Calculations on orthorhombic In4AlP3Sb2 [Imm2] (using the In4AlAs3Sb2 cell parameters) with MACE-MPA-0 (machine-learned potential) yield a bulk modulus B0 of 41 GPa.
With MACE-MPA-0 (machine-learned potential), we obtain for tetragonal K5CuO2Te [P4/mmm] a bulk modulus B0 of 23 GPa.